Calculated properties

(101) face of α-cristobalite (SiO2) bearing 4.9 single silanols (≡Si–OH) per square nanometre, reaction O-Sn(tBu)(NMe2)2* + NH3 → O-Sn(tBu)(NH2)(NMe2)* + HNMe2 (co-reactant's ligand exchange; following O-H* + Sn(tBu)(NMe2)3 → O-Sn(tBu)(NMe2)2* + HNMe2; the grafted Sn is bonded to one O of the surface), 1.63 nm² cell; transition-state theory on rev-vdW-DF2//r²SCAN+rVV10 (remark: r2SCAN+rVV10 missed its lab check on barriers; a lower path may exist); log10 of the rate of crossing the barrier in s⁻¹ (from the gas at 1 Torr, per free site, 100 °C): -1.4; log10 of the rate of crossing the barrier in s⁻¹ (from the gas at 1 Torr, per free site, 200 °C): -0.7; log10 of the rate of crossing the barrier in s⁻¹ (from the gas at 1 Torr, per free site, 300 °C): -0.3; log10 of the rate of crossing the barrier in s⁻¹ (from the gas at 1 Torr, per free site, 400 °C): 0.0; log10 of the rate constant of crossing the barrier in s⁻¹ (from the adsorbed state, 100 °C): 1.4; log10 of the rate constant of crossing the barrier in s⁻¹ (from the adsorbed state, 200 °C): 3.6